First-principles data

According to DD-RSH-CAM, As at an interstitial site (As(i)) in Al7BN8 (space group No. 8) (ordered alloy) has a nearest-neighbour As–B distance, charge state -3 of 1.93 Å.